DFT results

* Ag2Ga2SSe3 (2 0 -1) surface in C2, terminated by Se over Ga, from the bulk band edges: HSE06 hybrid DFT EA 4.57 eV
* MgMnGe2O6 in C2/c, (010) surface, ending in MgO2 over MnGe2O2, from the bulk band edges: HSE06 hybrid DFT EA 3.54 eV
* In4O12Sn3 (3 1 0) surface in P1, terminated by SnO3 over In3Sn2O6, from the bulk band edges: HSE06 hybrid DFT EA 4.78 eV
* AuCoS2 (01-12) surface in R-3m, terminated by S over CoAu, from the bulk band edges: HSE06 hybrid DFT EA 4.62 eV
* F2KNO (0 0 1) surface in Pnma, terminated by O over K, from the bulk band edges: HSE06 hybrid DFT EA 2.48 eV
* BiO6SbV (1 1 0) surface in C2/c, terminated by VSb over 4 O, from the bulk band edges: r²SCAN+U EA 4.55 eV
* As2BaMn2 (1 0 1) surface in I4/mmm, terminated by a half-occupied layer of Ba over Mn, from the bulk band edges: r2SCAN meta-GGA EA 1.86 eV
* C3H10N2TeZn (0 0 1) surface in Pbcm, terminated by H over H and N, from the bulk band edges: HSE06 hybrid DFT EA 0.34 eV